Computed values

We ran DD-PBE0 on HSE06 geometries on the F_N–Vac_Ga complex in GaN (gallium mononitride) (charge 0, spin 1/2, about C1 symmetry, nucleus: Ga with 4 N at 1.92 to 1.95 Å, 1.92 Å from the atom with the most spin) and found that its nuclear quadrupole coupling constant (NQCC) of gallium-69 is -10.5 MHz and its net spin within the atom's Voronoi cell is -0.003 electrons.

When the Vac_Zn–Vac_Zn complex in InGaZnO4 (indium gallium zinc oxide) (space group P2/m) (Ga and Zn ordered in rows, charge -1, spin 1/2, about C1 symmetry, nucleus: Ga with 4 O at 1.83 to 1.88 Å, 3.96 Å from the atom with the most spin) is calculated with r2SCAN on HSE06 geometries, the nuclear quadrupole coupling constant (NQCC) of gallium-69 is -23.1 MHz and the net spin within the atom's Voronoi cell is 0.000 electrons.

We ran HSE06 on Vac_Ga in β-gallium sesquioxide (space group C2/m) (charge -2, spin 1/2, on the Ga site with 4 O at a mean 1.84 Å, about Cs symmetry, nucleus: Ga with 4 O at 1.82 to 1.87 Å, 3.26 Å from the atom with the most spin, mean of 2 alike) (remark: the state is in doubt) and found that its nuclear quadrupole coupling constant (NQCC) of gallium-69 is 15.1 MHz, its EFG asymmetry parameter η is 0.35 and its net spin within the atom's Voronoi cell is -0.001 electrons.